{"formula": "Nb6IrGa(210)", "sg": "Pm-3, #200", "xc": "r2SCAN", "workfunction [eV]": 4.11}